Simulation summary

[B3LYP-D4/C-PCM with 12 explicit outer waters] [Al(C2H5O7P2)(H2O)4] (solvent: water), octahedral, singlet, ligand bound by 2 phosphoryl O, protonated at alcohol O and phosphoryl O; ligand, in any protonation state: 1-hydroxyethane-1,1-diphosphonate: ⟨r(Al–O_phosphoryl)⟩ = 1.873 Å, average Al–O_w bond distance = 1.924 Å, number of hydrogen bonds donated to outer-sphere water molecules = 6, number of H-bonds accepted from outer-shell waters = 6